Formula & Space group & Functional & Change in cohesive energy on going from DFT to diffusion QMC [eV per atom] \\
\hline
Cs$_2$BaI$_4$ & I$\bar{4}$2d & diffusion Monte Carlo on cohesion (with LDA's fixed nodes, against r²SCAN) & 0.14 \\
alpha-tristrontium phosphate & R$\bar{3}$m & diffusion Monte Carlo on cohesion (with LDA's fixed nodes, against r²SCAN) & -0.01 \\